{"compound": "W2NbGe2Si4", "space_group": "Fmm2", "method": "WC", "density of states within about 0.4 eV of the Fermi level [states/eV per atom]": 0.263}
{"compound": "K2Te3 (potassium tritelluride)", "space_group": "Pnma, no. 62", "system": "Cs substituting for K, on 1 of 24 sublattice sites", "method": "r2SCAN+rVV10", "remark": "doubtful: it includes the strain energy of another functional's geometry", "substitution energy [eV]": 0.0}
{"compound": "rhombohedral perovskite lanthanum aluminate", "method": "WC", "calculated widest gap near the Fermi level [eV]": 3.939, "calculated gap between filled and empty levels [eV]": 3.939, "lab value": "band gap = 5.6 eV (perovskite)"}
{"compound": "tantalum vanadium cadmium bromide TaVCdBr6", "space_group": "Cm, no. 8", "method": "r2SCAN+D3(BJ)", "volume [Å³ per atom]": 25}
{"compound": "TaV2Ir3Rh3Co3", "space_group": "P-1", "method": "PBEsol", "bulk modulus [GPa]": 303}
{"compound": "hafnium titanium nitride HfTi5N4", "space_group": "P-1, no. 2", "method": "PBEsol", "density of states within about 0.4 eV of the Fermi level [states/eV per atom]": 0.538}
{"compound": "IrCo4Pt", "space_group": "C2", "method": "PBEsol", "lattice constant a [Å]": 4.464, "lattice constant b [Å]": 7.739, "lattice constant c [Å]": 4.415, "density [g/cm³]": 14.39, "mean distance to the nearest neighbour [Å]": 2.516, "mean distance from Pt to its 12 nearest neighbours [Å]": 2.577}
{"compound": "chalcopyrite copper gallium diselenide", "system": "Hg substituting for Ga, on 1 of 8 sublattice sites", "method": "HSE06", "calculated widest gap near the Fermi level [eV]": 1.199, "calculated gap between filled and empty levels [eV]": 0.000, "lab value": "undoped CuGaSe2 (chalcopyrite, I-42d): band gap = 1.68 eV"}
{"compound": "La3Ru", "space_group": "Pnma", "method": "r2SCAN", "lattice constant a [Å]": 7.259, "lattice constant b [Å]": 10.05, "lattice constant c [Å]": 6.836}
{"compound": "Au2 Ca1 Cl2 O4 Sr3", "space_group": "Pm, no. 6", "method": "SevenNet-l3i5 (machine-learned potential)", "formation energy [eV per atom]": -2.1}
{"compound": "copper germanide Cu7Ge", "space_group": "Fm-3m, no. 225", "system": "neutral antisite Ge on the Cu sublattice (next to 12 Cu), Ge-rich environment, 32 atoms per supercell", "method": "PBEsol", "remark": "doubtful", "formation energy [eV]": 0.0}
{"compound": "scandium nickel boride Sc2Ni6B", "space_group": "Fm-3m, no. 225", "system": "(111)-oriented surface, 8.6 Å thick", "method": "r2SCAN", "surface energy [J/m²]": 1.8}
{"compound": "intermetallic Hf4MnFe3", "space_group": "P4/mmm, no. 123", "method": "PBEsol", "lowest optical phonon at the zone centre (negative if imaginary) [cm⁻¹]": 56.13}
{"compound": "Ir2 La1 O2 P2 Y1", "space_group": "P4mm, no. 99", "system": "S substituting for P (site 1 of 2), on 1 of 8 sublattice sites", "method": "vdW-DF-cx", "density of states within about 0.4 eV of the Fermi level [states/eV per atom]": 0.233}
{"compound": "C1 Si6 Sn1", "space_group": "Cm, no. 8", "system": "(010)-oriented surface, 7.3 Å thick", "method": "PBEsol", "ionization energy [eV]": 4.6}
{"compound": "intermetallic Ba5Ag2Sn", "space_group": "Fmmm, no. 69", "system": "Pd substituting for Ag, on 1 of 8 sublattice sites", "method": "HSE06", "density of states within about 0.4 eV of the Fermi level [states/eV per atom]": 0.742}
{"compound": "yttrium palladium zinc silicide Y3PdZn3Si2", "space_group": "P-62m, no. 189", "system": "(10-10)-oriented surface, 17.6 Å thick", "method": "PBEsol", "surface energy [J/m²]": 1.6}
{"compound": "As1 Cd2 P3 Sn2", "space_group": "Fmm2, no. 42", "method": "r2SCAN", "volume [Å³ per atom]": 26}
{"compound": "intermetallic NiAu8", "space_group": "I4/mmm, no. 139", "system": "(001)-oriented surface, 4.0 Å thick", "method": "PBEsol", "magnetic moment [μB per atom]": 0.1}
{"compound": "CeSbTe", "space_group": "P4/nmm", "system": "(100) surface, 8.6 Å film", "method": "PBEsol+SOC", "surface energy [J/m²]": 0.9}
{"compound": "titanium vanadium carbide TiVC", "space_group": "I-42d, no. 122", "system": "(110)-oriented surface, 7.3 Å thick", "method": "r2SCAN", "magnetic moment [μB per atom]": 0.2}
{"compound": "cerium rhodium silicide CeRh2Si2", "space_group": "I4/mmm, no. 139", "system": "Ir substituting for Rh, on 1 of 10 sublattice sites", "method": "LDA", "density of states within about 0.4 eV of the Fermi level [states/eV per atom]": 1.862, "spin polarisation near the Fermi level [%]": 13.51, "net spin moment of the cell [μB]": 0.997, "largest spin moment on one atom [μB]": 0.185}
{"compound": "intermetallic TaNb6Ru7", "space_group": "P-1, no. 2", "system": "W substituting for Nb (8-fold site), on 1 of 12 sublattice sites", "method": "HSEsol", "density of states within about 0.4 eV of the Fermi level [states/eV per atom]": 0.310}
{"compound": "Ge1 Si3 Te4 Ti2 Zr2", "space_group": "Fmm2, no. 42", "method": "HISS", "remark": "doubtful: it relaxed to a cell whose proportions differ from the given one's by over 8%", "calculated band gap [eV]": 0.0}
{"compound": "calcium palladium germanide Ca6Pd2Ge", "space_group": "P-62m, no. 189", "method": "PBEsol", "remark": "without LO-TO splitting", "highest zone-center phonon [cm⁻¹]": 233}
{"compound": "O3-LiMoO2", "method": "PBEsol", "formation energy [eV per atom]": -1.9}
{"compound": "intermetallic ScIrCoIn", "space_group": "F-43m, no. 216", "system": "(110)-oriented surface, 6.7 Å thick", "method": "PET-OMat-S (machine-learned potential)", "surface energy [J/m²]": 1.5}
{"compound": "vanadium tungsten germanide V6WGe", "space_group": "Pm-3, no. 200", "system": "neutral W monovacancy, 32 atoms per supercell", "method": "HSE06", "density of states within about 0.4 eV of the Fermi level [states/eV per atom]": 0.715}
{"compound": "B1 Ge1 Na1 O4", "space_group": "I-4, no. 82", "system": "(100)-oriented surface, 9.6 Å thick", "method": "vdW-DF-cx", "ionization energy [eV]": 6.3}
{"compound": "HfTaGe", "space_group": "P4/nmm", "method": "PET-OMat-S (machine-learned potential)", "formation energy [eV per atom]": -0.5}
{"compound": "intermetallic La2Ir2Pt4Zn", "space_group": "C2/m, no. 12", "method": "MGGAC", "density of states within about 0.4 eV of the Fermi level [states/eV per atom]": 0.675}
{"compound": "GaAlBi2", "space_group": "R3m", "system": "Te substituting for Bi (next to 3 Al and 1 Ga), 1 in 14", "method": "MS-PBEl", "density of states within about 0.4 eV of the Fermi level [states/eV per atom]": 0.131}